Simulation summary

| Crystal | Symmetry | System | Theory | Distance between the Ga-O neighbours that the load stretches most (at 0% tensile strain) [Å] | Distance between the Ga-O neighbours that the load stretches most (at 1.2% tensile strain) [Å] | Distance between the Ga-O neighbours that the load stretches most (at 3% tensile strain) [Å] | Distance between the Ga-O neighbours that the load stretches most (at 6% tensile strain) [Å] |
|---|---|---|---|---|---|---|---|
| monoclinic gallium oxide (Ga2O3) | C2/m | β-Ga2O3 structure, b < c < a, β = 104°, uniaxial strain perpendicular to (010), in-plane lattice parameters fixed | r2SCAN | 2.078 | 2.096 | 2.125 | 2.178 |